With HSE, we obtain for Cs3Y2ScS6 (space group C2/m) a calculated least direct gap of 3.27 eV and a calculated band gap with spin-orbit coupling of 2.86 eV.
Calculations on LiBaPuTe₃ (space group Cmcm) with r²SCAN+rVV10 yield a calculated least direct gap of 0.86 eV and a calculated band gap with spin-orbit coupling of 0.69 eV.
Calculations on SrMo₂O₅(SeO₃)₂ (space group P1̄) with HSE yield a calculated least direct gap of 3.76 eV and a calculated band gap with spin-orbit coupling of 3.68 eV.
Calculations on Na₂PdBr₆ (space group P2₁/c) with r²SCAN+rVV10 yield a calculated least direct gap of 1.31 eV.